DFT results

Task: estimate the DFT-HSE06 result for the (010) surface of Sn2Te5 [C2/m] (10.7 Å film).
Answer: VBM depth below vacuum 4.8 eV

Q: What does DFT-PBEsol give for tetragonal ordered Ta0.8Nb0.2 [#87] (remark: without LO-TO splitting)?
A: The highest-frequency Γ mode without LO–TO splitting is 182 cm^-1.

Task: estimate the DFT-HSE06 result for a neutral P-on-Al antisite in InGa2AlP4 [P3m1] (32-atom cell).
Answer: calculated occupied-unoccupied gap 0.040 eV

Q: What does SevenNet-0 (machine-learned potential) give for a (11-20) slab of hexagonal V4AuC2S [#187] (6.0 Å slab)?
A: The E_surf is 1.9 J/m².

Q: What does mBEEF give for Pt at the Ta position (PtTa) in cubic Laves phase TaCo2 (substitution level 1/8) (remark: doubtful: it includes the strain energy of another functional's geometry)?
A: The ΔE_sub is -1.2 eV.

Q: What does DFT-HSE06 give for a (1 1 0) slab of tetragonal NiCu3 [#123] (3.5 Å slab)?
A: The total magnetic moment per atom is 0.2 μ_B/atom.

Q: What does AM05 give for a neutral Se-site vacancy (VSe) (site 2 of 2) in rhombohedral LaMn4Se8 [#166] (cell size N_atoms = 26) (remark: doubtful: the cells may differ in a second way, such as a distortion that only some of them made, so their differences needn't come from the stated change)?
A: The N(E) within ~0.4 eV of E_F is 0.740 states/eV per atom, the degree of spin polarisation around E_F is -3.48 %, the cell spin magnetic moment is 23.84 μ_B and the largest single-site spin moment (m_max) is 3.881 μ_B.

Task: estimate the DFT-r2SCAN result for the (111) surface of L12 CrPt3 [Pm-3m] (4.5 Å film).
Answer: N(E) within ~0.2 eV of E_F 1.547 states/eV per atom, degree of spin polarisation around E_F 39.39 % and largest single-site spin moment (m_max) 3.566 μ_B

Task: estimate the PET-MAD-S 1.6 (machine-learned potential) result for a (11-20) slab of rhombohedral MgPb3SnS5 [#160] (4.0 Å slab).
Answer: E_surf 0.2 J/m²

Task: estimate the WC result for a (1 1 0) slab of monoclinic LiMnF4 [#14] (8.5 Å slab).
Answer: electron affinity χ 5.2 eV

Task: estimate the rigid-ion Morse (force field) result for a (0 0 1) slab of monoclinic ordered Zr0.5Ti0.5O2 [#12] (21.7 Å slab).
Answer: E_surf 2.5 J/m²

Q: What does r²SCAN+SOC give for Ni at the Au position (NiAu) in β-Ti3Au [#223] (doped with 25% nickel)?
A: The N(E) within ~0.4 eV of E_F is 1.061 states/eV per atom.

Q: What does r²SCAN+D4+SOC give for a (11-20) slab of rhombohedral LaOH [#166] (10.0 Å slab)?
A: The VBM depth below vacuum is 4.1 eV.

Task: estimate the SevenNet-l3i5 (machine-learned potential) result for the (101) surface of AgAlSe2 [P42/m] (8.6 Å film).
Answer: E_surf 0.3 J/m²

Q: What does r²SCAN0 give for CsRb2Au3As2 [C2/m]?
A: The median photon energy of the optical transitions is 4.793 eV.

Q: What does r²SCAN+rVV10 give for Ag at the Rh position (AgRh) in cubic FeRh2In [#225] (substitution level 1/16)?
A: The N(E) within ~0.4 eV of E_F is 0.726 states/eV per atom, the degree of spin polarisation around E_F is -52.22 %, the cell spin magnetic moment is 36.34 μ_B and the largest single-site spin moment (m_max) is 3.510 μ_B.